Calculated properties

formula; case; method; remark; fracture-surface segregation energy of a substitutional solute relative to bulk WSi2, solute on the WSi2 side (negative if bound) [eV]
Co substituting for W at the coincidence interface of tetragonal WSi2(110) with Si-terminated 3C-SiC(111); one impurity atom per 0.71 nm², near-coincidence match of 4:9 surface cells, in-plane rotation 0.2°, misfit accommodated by straining SiC -1.7% and -2.5%; r2SCAN; "not checked against measurements; an idealized interface, with no sites tried inside the SiC"; -2.64